Calculated properties

## Ni$_2$GaAl in P6$_3$/mmc
DFT-LDA results
remark: doubtful: it includes the strain energy of another functional's geometry
energy relative to the Fm$\bar{3}$m phase: 42.66 meV/atom

## Mg$_2$Ge in P4/nmm
LDA (VWN) results
remark: doubtful: it includes the strain energy of another functional's geometry
energy relative to the Fm$\bar{3}$m phase: 84.76 meV/atom

## HfPd$_2$Al in I4/mmm
DFT-LDA results
remark: doubtful: it includes the strain energy of another functional's geometry
energy relative to the Fm$\bar{3}$m phase: 0.11 meV/atom

## ZrGe in F$\bar{4}$3m
r2SCAN meta-GGA results
energy relative to the Fm$\bar{3}$m phase: 974.9 meV/atom

## Sr$_2$AuAs in R3m
PBEsol+D3(BJ) results
energy relative to the Fm$\bar{3}$m phase: 203.8 meV/atom

## Ba$_2$AuAs in R$\bar{3}$m
RPA@r2SCAN results
energy relative to the Fm$\bar{3}$m phase: 51.11 meV/atom

## Sr$_2$LuPO$_6$ in Fm$\bar{3}$m, relaxed from C2/m
TPSS results
energy relative to the Fm$\bar{3}$m phase: 0.00 meV/atom